Calculated properties

Ga2O3 (R-3c), corundum-type structure, in shear on (0001) along [-1100], other stresses relaxed | r2SCAN (remark: not checked against measurements; in r2SCAN an instability sets in before the peak) | engineering shear strain at peak shear stress: 21 %
pentamolybdenum trisilicide (Mo5Si3) (I4/mcm, No. 140), structure type W5Si3, shear plane (010), shear direction [001], other σij = 0 | r2SCAN (remark: not checked against measurements) | engineering shear strain at peak shear stress: 24.5 %
IrAl3 (P63/mmc, No. 194), structure type Na3As, shear plane (0001), shear direction [-12-10], other σij = 0 | PBEsol (remark: not checked against measurements; in r2SCAN an instability sets in before the peak) | engineering shear strain at peak shear stress: 28 %
lithium fluoride (LiF) (Fm-3m, No. 225), pure shear stress on the (001) plane in the [110] direction | RPBE (remark: not checked against measurements) | engineering shear strain at peak shear stress: 17.5 %
cadmium sulphide (CdS) (F-43m, No. 216), pure shear stress on the (111) plane in the [1-10] direction | r2SCAN (remark: not checked against measurements) | engineering shear strain at peak shear stress: 35 %
aluminum arsenide (AlAs) (F-43m, No. 216), pure shear stress on the (110) plane in the [1-10] direction | r2SCAN (remark: not checked against measurements; another distortion may set in much earlier) | engineering shear strain at peak shear stress: 49 %
elemental silver (Ag) (Fm-3m, No. 225), pure shear stress on the (001) plane in the [110] direction | PBEsol (remark: not checked against measurements; in r2SCAN an instability sets in before the peak) | engineering shear strain at peak shear stress: 21 %
scandium trialuminide (Al3Sc) (Pm-3m, No. 221), L1₂, sheared along [1-10] on (110), normal and other shear stresses relaxed | r2SCAN (remark: not checked against measurements) | engineering shear strain at peak shear stress: 19.2 %
cobalt (Co) (P63/mmc, No. 194), pure shear stress on the (11-22) plane in the [11-2-3] direction | r2SCAN (remark: not checked against measurements; the functionals may not fail in the same way; this functional wrongly puts hcp cobalt above fcc, which may make its peak early; the crystal gives way abruptly) | engineering shear strain at peak shear stress: 4.4 %
indium (In) (I4/mmm, No. 139), bct structure, shear on the (011) plane in the [100] direction, remaining stresses relaxed to zero | RPBE (remark: not checked against measurements; in r2SCAN the structure is unstable, or nearly so, even before it's strained; so low a stress is rough, and there may be a later peak; the functionals may not fail in the same way; earlier instabilities weren't tested) | engineering shear strain at peak shear stress: 20 %
tantalum disilicide (TaSi2) (P6222, No. 180), C40 phase, pure shear stress on the (0001) plane in the [-12-10] direction | r2SCAN (remark: not checked against measurements) | engineering shear strain at peak shear stress: 20.5 %